Compound	Space group	System	Method	Remark	Result
hexagonal GePt<sub>2</sub>	P6<sub>3</sub>/mmc, No. 194	-	v2-sregTM	-	DOS within ~0.2 eV of E<sub>F</sub> 0.457 states/eV per atom
VNi5As	P4/mmm	-	SevenNet-0 (machine-learned potential)	-	incompressibility 194 GPa
hexagonal GaMnNi<sub>6</sub>	P-6m2, No. 187	-	PET-OMat-S (machine-learned potential)	-	average volume per atom 11 Å³ per atom
triclinic C<sub>8</sub>H<sub>6</sub>N<sub>2</sub>O<sub>2</sub>Se<sub>4</sub>	P-1, No. 2	under biaxial strain of +0.8% in the (100) plane	DFT-LDA	doubtful	average electron effective mass 0.63 m0
CrIr2Ni9	P4/mmm	-	WC	-	DOS within ~0.4 eV of E<sub>F</sub> 1.692 states/eV per atom; spin polarization around the Fermi energy 12.95 %; largest atomic spin magnetic moment 2.188 Bohr magnetons
trigonal GaHSiSr	P3m1, No. 156	under biaxial strain of -2.4% in the (10-10) plane	DFT (PBEsol)	-	energy difference ΔE with respect to the unstrained lattice 8.696 meV atom⁻¹; average in-plane normal stress (+ tensile, − compressive) -3.036 GPa
tetragonal O<sub>9</sub>Pb<sub>3</sub>Ti<sub>2</sub>Zr	P4/mmm, No. 123	-	DFT (r2SCAN)	-	calculated minimum direct band gap 1.996 eV
trigonal Ag<sub>2</sub>PdSn	P3m1, No. 156	-	PET-OMat-S (machine-learned potential)	without LO-TO splitting	maximum zone-center phonon frequency (no LO-TO splitting) 185 cm^-1
tetragonal O<sub>2</sub>P	I4<sub>1</sub>/amd, No. 141	-	WC	-	DOS within ~0.2 eV of E<sub>F</sub> 0.297 states/eV per atom
CsRb2ReO4	I-42m	-	B1WC	-	calculated band gap 2.9 eV
rhombohedral AgPdSn<sub>6</sub>	R-3, No. 148	-	hybrid DFT (HSE06)	-	ΔH<sub>f</sub> 0.0 eV atom⁻¹
triclinic P<sub>9</sub>S<sub>2</sub>Se<sub>4</sub>	P-1, No. 2	-	AM05	doubtful: it includes the strain energy of another functional's geometry	ΔH<sub>f</sub> 0.0 eV atom⁻¹
Cs2HfCl4Br2	C2/m	-	DFT (r2SCAN)	-	average volume per atom 33 Å³ per atom
cubic perovskite barium nickelate	-	in the unit cell of SrNiO3	DFT (r2SCAN)	-	calculated band gap 0.0 eV
Bi2SbS4	Imma	-	DFT-LDA	doubtful: it relaxed to a cell whose proportions differ from the given one's by over 8%	average volume per atom 25 Å³ per atom
La3GeS2	C2/c	-	hybrid DFT (HSE06)	-	calculated band gap 0.0 eV
tetragonal Ga<sub>2</sub>NiRu<sub>2</sub>	I4mm, No. 107	lattice parameters set to Ru<sub>2</sub>NiAl<sub>2</sub> values	DFT-LDA	-	DOS within ~0.2 eV of E<sub>F</sub> 1.289 states/eV per atom
monoclinic C<sub>5</sub>NTi<sub>6</sub>	C2/m, No. 12	-	AM05	doubtful: it includes the strain energy of another functional's geometry	ΔH<sub>f</sub> -1.1 eV atom⁻¹
hexagonal GePtU	P-62m, No. 189	-	hybrid DFT (HSE06)	-	net magnetization 0.8 Bohr magnetons per atom
hexagonal As<sub>2</sub>Ba<sub>3</sub>P	P-62m, No. 189	-	hybrid DFT (HSE06)	doubtful: it includes the strain energy of another functional's geometry	ΔH<sub>f</sub> -1.2 eV atom⁻¹
cubic Lu<sub>2</sub>S<sub>7</sub>Zr<sub>2</sub>	Fd-3m, No. 227	-	CAM-B3LYP	-	calculated band gap 4.0 eV
tetragonal AgCu<sub>2</sub>Ga	P4/mmm, No. 123	lattice parameters set to AuCu<sub>2</sub>Ag values	hybrid DFT (HSE06)	-	calculated band gap 0.0 eV
monoclinic ordered Mg<sub>0.5</sub>Zn<sub>0.5</sub>S	Cc, No. 9	-	HSEsol	doubtful: it includes the strain energy of another functional's geometry	energy difference ΔE with respect to the Cm ordered configuration 0.034 meV atom⁻¹
monoclinic CoIr<sub>7</sub>Zn<sub>4</sub>	C2, No. 5	-	hybrid DFT (HSE06)	-	net magnetization 0.2 Bohr magnetons per atom
orthorhombic Ag<sub>2</sub>Al<sub>5</sub>Cu	Cmmm, No. 65	-	PET-MAD-S 1.6 (machine-learned potential)	-	average volume per atom 16 Å³ per atom
trigonal ordered ZrSe<sub>1.6</sub>Te<sub>0.4</sub>	P3m1, No. 156	under biaxial strain of -1% in the (0001) plane	r²SCAN+rVV10	-	average volume per atom 26 Å³ per atom
trigonal Bi<sub>3</sub>Co<sub>2</sub>La<sub>9</sub>Ni	P-3m1, No. 164	under uniaxial strain of +1.2% in the [1-100] direction	DFT (r2SCAN)	-	mean lateral strain ε<sub>lat</sub> -0.288 %
hexagonal AgErSi	P-62m, No. 189	-	DFT (PBEsol)	-	mass per unit volume 8.735 g/cm3; average nearest-neighbor distance 2.746 Å; length of lattice vector a 6.915 Å; c lattice constant 4.176 Å; average of the 9 shortest interatomic distances from the Si site 2.820 Å
orthorhombic In<sub>3</sub>O<sub>2</sub>Sr<sub>7</sub>	Cmmm, No. 65	under uniaxial strain of -2% in the [100] direction	DFT (r2SCAN)	-	average volume per atom 28 Å³ per atom
monoclinic AsPSiZn	Cc, No. 9	-	DFT (r2SCAN)	-	calculated band gap 1.4 eV
Ta3Co5	Cmmm	at 16 GPa	SG4	-	DOS within ~0.2 eV of E<sub>F</sub> 0.861 states/eV per atom
orthorhombic AgCa<sub>2</sub>	Pnma, No. 62	-	PET-OMAD-S (machine-learned potential)	-	average volume per atom 32 Å³ per atom